Calculations on Na substituting for Y in M'-YTaO4 (P2/c) (1 in 4) with r²SCAN yield an energy of substitution of 10.17 eV. Calculations on a substitutional Br impurity at the O site in VYO4 (I41/amd) (site fraction 1/24) with r²SCAN (remark: doubtful: it includes the strain energy of another functional's geometry) yield an energy of substitution of 4.50 eV. With GGA-PBEsol, we obtain for a substitutional vanadium impurity at the Mn site (site 1 of 2) in Mn2ScYCSi2 (Cm) (site fraction 1/8) an energy of substitution of 0.21 eV. With MS-PBEl, we obtain for a substitutional Li impurity at the Mg site (site 1 of 2) in MnPbMg2O6 (R3) (site fraction 1/8) (remark: doubtful: it includes the strain energy of another functional's geometry) an energy of substitution of 3.42 eV.